We ran DFT (r2SCAN) on Y$_5$Pt$_2$Ge$_5$ in No. 12 and found that its unscreened free-electron (Drude) plasma energy is 2.63 eV, its lowest principal unscreened plasma frequency is 1.67 eV, its position of the lowest plasmon resonance is 14.75 eV, its fraction of incident sunlight absorbed by an opaque specimen is 47 %, its light transmittance τ$_v$ of a 10 nm layer is 32 % and its width of the photon-energy range with hyperbolic dispersion is 0.00 eV.